Computed values

- Mg<sub>3</sub>HgO<sub>4</sub> (P4/nmm, #129): SevenNet-0 (machine-learned potential) formation enthalpy -2.0 eV atom⁻¹
- HfIr (P4/mmm, #123): DFT-HSE06 formation enthalpy -1.0 eV atom⁻¹ [observed: HfIr (phase not stated): formation enthalpy = -196.1 kJ/mol (crystal structure not reported)]
- Ba<sub>2</sub>CuIn (Fm-3m, #225): DFT-HSE06 formation enthalpy -0.1 eV atom⁻¹
- InGa<sub>2</sub>S<sub>2</sub>Se (Cm, #8): rev-vdW-DF2 (remark: doubtful: it includes the strain energy of another functional's geometry) formation enthalpy -0.6 eV atom⁻¹
- MnFeInGa (Pmmm): DFT-r2SCAN formation enthalpy 0.0 eV atom⁻¹
- MgPd<sub>4</sub>Zn<sub>2</sub>Ga (P4/mmm, #123): DFT (LDA) (remark: doubtful: it includes the strain energy of another functional's geometry) formation enthalpy -0.6 eV atom⁻¹
- Au<sub>2</sub>SnSb (R3m, #160): DFT (LDA) (remark: doubtful: it includes the strain energy of another functional's geometry) formation enthalpy -0.1 eV atom⁻¹
- HfZrCN (I4<sub>1</sub>md, #109): DFT-r2SCAN formation enthalpy -1.6 eV atom⁻¹
- K<sub>2</sub>MgCdAs<sub>2</sub> (P-4m2, #115): DFT-PBEsol formation enthalpy -0.6 eV atom⁻¹
- Mg<sub>3</sub>ZnO<sub>4</sub> (Pmmm, #47): DFT-HSE06 formation enthalpy -2.5 eV atom⁻¹
- Y<sub>2</sub>Cu<sub>3</sub>Zn (R-3m, #166): MACE-MPA-0 (machine-learned potential) formation enthalpy -0.2 eV atom⁻¹
- Ca<sub>3</sub>Pb<sub>6</sub>BiSb<sub>2</sub> (C2/m, #12): DFT-r2SCAN formation enthalpy -0.4 eV atom⁻¹
- CsKZrF<sub>6</sub> (P312, #149): WC (remark: doubtful: it includes the strain energy of another functional's geometry) formation enthalpy -3.4 eV atom⁻¹
- TlAsS<sub>2</sub> (R3m, #160): DFT (LDA) formation enthalpy -0.3 eV atom⁻¹
- Al3GaSi2O10 (Pnn2): SevenNet-l3i5 (machine-learned potential) formation enthalpy -2.8 eV atom⁻¹
- WPt2Cu (P4/mmm): WC (remark: doubtful: it includes the strain energy of another functional's geometry) formation enthalpy -0.3 eV atom⁻¹
- SrGa<sub>3</sub> (R-3m, #166): DFT-r2SCAN formation enthalpy -0.4 eV atom⁻¹
- TaSi3Ge4 (R3m): DFT-PBEsol formation enthalpy 0.3 eV atom⁻¹
- Ga<sub>5</sub>AlSb<sub>6</sub> (P3m1, #156): r²SCAN+rVV10 formation enthalpy -0.2 eV atom⁻¹
- Na<sub>2</sub>MoBr<sub>6</sub> (R-3, #148): DFT-HSE06 (remark: doubtful: it includes the strain energy of another functional's geometry) formation enthalpy -1.2 eV atom⁻¹
- MgGeN<sub>2</sub> (R-3m, #166): DFT-PBEsol formation enthalpy -0.5 eV atom⁻¹
- CaMgSeS (Amm2, #38): DFT-r2SCAN formation enthalpy -1.9 eV atom⁻¹
- Zn<sub>4</sub>STe<sub>3</sub> (I-42m, #121): DFT-HSE06 formation enthalpy -0.7 eV atom⁻¹
- AlIn<sub>3</sub>NP<sub>3</sub> (Cm, #8): vdW-DF-cx (remark: doubtful: it includes the strain energy of another functional's geometry) formation enthalpy -0.3 eV atom⁻¹
- Rb<sub>2</sub>PdO<sub>2</sub> (Immm, #71): DFT-PBEsol formation enthalpy -1.0 eV atom⁻¹
- Zr<sub>2</sub>Ag (Immm, #71): r²SCAN+SOC (remark: doubtful: it includes the strain energy of another functional's geometry) formation enthalpy -0.1 eV atom⁻¹
- Ti2GaN (R3m): WC (remark: doubtful: it includes the strain energy of another functional's geometry) formation enthalpy -1.3 eV atom⁻¹
- Hg<sub>4</sub>OTe<sub>3</sub> (P3m1, #156): vdW-DF2 formation enthalpy 0.1 eV atom⁻¹
- MgCd4S2Te3 (R3m): DFT-HSE06 formation enthalpy -0.7 eV atom⁻¹
- Ca<sub>2</sub>AuAs (R3m, #160): DFT-r2SCAN formation enthalpy -1.0 eV atom⁻¹
- LaAg5 (F-43m): MACE-MPA-0 (machine-learned potential) formation enthalpy -0.2 eV atom⁻¹
- Nb<sub>5</sub>Cr (Cmmm, #65): AM05 (remark: doubtful: it includes the strain energy of another functional's geometry) formation enthalpy 0.1 eV atom⁻¹